r2SCAN meta-GGA run on Cu (space group Fm3̄m), phosphorus interstitial, another low site, P next to 7 Cu, 1.56 Å from the nearest ideal Cu site finished: minimum P-Cu distance = 2.09 Å